Computed values

With LDA, we obtain for Bi2Se2IBr in Pm (+1.6% uniaxial strain along [001]) (remark: without LO-TO splitting) a highest Γ-point phonon frequency of 179 cm^-1. Calculations on V$_3$B$_4$ in Immm with r2SCAN (remark: without LO-TO splitting) yield a highest Γ-point phonon frequency of 911 cm^-1. With PBEsol, we obtain for ordered Hg$_{0.2}$Cd$_{0.8}$Se$_{0.2}$Te$_{0.8}$ in R3m (remark: without LO-TO splitting) a highest Γ-point phonon frequency of 180 cm^-1. Calculations on NbSnS$_2$Se$_2$ in P$\bar{6}$m2 (at 0.5 GPa) with LDA (remark: without LO-TO splitting) yield a highest Γ-point phonon frequency of 367 cm^-1.